Ba₃CdN₂O [P4/mmm] by SevenNet-0 (machine-learned potential) (remark: without LO-TO splitting) → highest-frequency Γ mode without LO–TO splitting 517 cm^-1
Sr₂GeO₄ [I4/mmm] by r2SCAN meta-GGA → calculated E_g^dir 3.961 eV
K₂InCoO₄ [Cm] by r2SCAN meta-GGA (remark: doubtful) → m_h* (harmonic average over directions) 9.307 m_0
Pt₂ZnGa₂ [P-3m1] by HSE06 hybrid DFT → calculated band-gap energy 0.00 eV
Cs3ScF6 [I4/m] by GGA-PBEsol → m_h* (harmonic average over directions) 4.900 m_0, max. Γ phonon freq. (computed cell) 485.9 cm^-1
SnSiGe₂ [P3m1], at 3 GPa by PET-OMat-S (machine-learned potential) → V/N 24.6 Å^3/atom
In₂GeO [I-42d] by GGA-PBEsol → lowest zone-center optical phonon frequency (negative if imaginary) 42.30 cm^-1
Cu₂Bi₂O₂SSe [P4mm], -2.4% uniaxial strain along [001] by HSE06+D3(BJ) (remark: without LO-TO splitting) → highest-frequency Γ mode without LO–TO splitting 459 cm^-1